Calculated properties

r2SCAN meta-GGA predicts that one Pb interstitial in carbon-doped oxide (SiCOH) with one in four bridges being CH2 (total cell charge +2, mean over cells of the lowest-energy site) (remark: the glass is a bond-switching model) has a net atomic charge of Pb from Bader analysis of 1.53 e and a M_tot of 0.0 Bohr magnetons.